Computed values

Ge(100)-2×1 with each dimer capped by one OH and one H and all OH aligned along one side of the row, etch step (*Ge)2(*GeH)Ge(OH) + HF(g) → (*Ge)2(*GeH)GeF + H2O(g) (HF replacing OH), reacting Ge with initial Ge–O 1.80 Å and Ge–Ge 2.44, 2.45, 2.52 Å, 1.80 Å bond cleaved, 1.28 nm² supercell by HSE06-D3(BJ)//r2SCAN+rVV10 with a ωB97M-V cluster correction (remark: not checked against measurements) => initial-state adsorption energy Ead (negative for binding) -0.72 eV, E(separated products) − E(separated reactants) -0.25 eV, E(adsorbed products) − E(separated reactants) -0.79 eV, desorption energy E_des of the volatile product 0.54 eV
hydroxylated m-ZrO2(-111) surface bearing 2.3 terminal and 2.3 bridging OH plus 2.3 H2O per nm², reaction O-H* + Ti(NMe2)4 → O-Ti(NMe2)3* + HNMe2 (first ligand exchange), A = 1.33 nm² per surface cell by HSE06-D3(BJ)//r2SCAN+rVV10 (remark: not checked against measurements) => pre-reaction adsorption energy, negative when bound -1.15 eV, energy of reaction between isolated reactants and isolated products -1.45 eV, reaction energy for the lowest-energy site found, between separated reactants and separated products -2.38 eV, reaction energy to the adsorbed product state, referenced to the separated reactants, before desorption -1.44 eV, energy of desorption of the gaseous product -0.01 eV
SiO2(101) surface in the α-cristobalite phase with a silanol number of 4.9 OH/nm² (single silanols), etch step (*NH)SiF3 + HCl(g) → *NH2 + SiClF3(g) (HCl breaking the last Si-N back bond), simulation cell of 1.63 nm² by HSE06-D3(BJ)//r2SCAN+rVV10 with a ωB97M-V cluster correction (remark: not checked against measurements; the reference surface relaxed to a lower form) => initial-state adsorption energy Ead (negative for binding) -0.40 eV, E(separated products) − E(separated reactants) 0.06 eV, E(adsorbed products) − E(separated reactants) -0.25 eV, desorption energy E_des of the volatile product 0.31 eV
clean (001) surface of germanium with 2×1 periodicity, reaction GeH4(g) → GeH3* + H* (dissociative adsorption; GeH3 goes to the B atom and H to the Ge atom) at the two atoms of one dimer (bare Ge and bare B), A = 2.56 nm² per surface cell by r2SCAN+rVV10 (remark: not checked against measurements) => pre-reaction adsorption energy, negative when bound -0.38 eV, energy of reaction from isolated reactants to product, at the best site identified -1.87 eV